Computed values

When a P atom (bonded to O and 3 Cl) of gaseous phosphoryl chloride (POCl3) (isolated molecule) is calculated with RPBE ΔSCF on r²SCAN+rVV10 geometries, the P 2p3/2 core ionization energy (vacuum-level reference, calibrated using one measured peak) is 140.67 eV and the E_B(P 2p3/2) − E_B(P 2p3/2 of P bonded to 3 H in gas-phase PH3) is 3.63 eV.
When a P atom (bonded to 3 O and C) of intact adsorbed BuPO3H2 on dried amorphous SiO2, with strained, exposed Si and 1.4 free OH per nm² (coverage 0.69 per nm²) is calculated with r²SCAN ΔSCF on r²SCAN+rVV10 geometries (remark: its lab check passed, but had no case like this; one small patch, and a learned potential made the glass; the surface is metastable, as it has a lower form; at best metastable, as a reacted form is lower), the P 2p3/2 core-electron binding energy (CEBE) from the adsorbate-free substrate's vacuum level on a scale anchored to one measured line is 140.61 eV.